## zinc-blende GaAs in F-43m, (110) surface, 18.1 Å film
r2SCAN meta-GGA results
electron affinity: 4.01 eV
expt.: electron affinity = 4.07 eV (single crystal, (110) face, photoelectric threshold minus gap)

## GaGe2SbTe5 in P3m1, no. 156
rev-vdW-DF2 results
N(E) within ~0.4 eV of EF: 0.350 states/eV per atom

## Hf3TiC2N2 in R3m
DFT (PBE) results
N(E) within ~0.4 eV of EF: 0.255 states/eV per atom

## wurtzite AlAs, neutral arsenic-site vacancy, As-rich limit, 36-atom supercell
PET-OMat-S (machine-learned potential) results
defect formation energy: 3.73 eV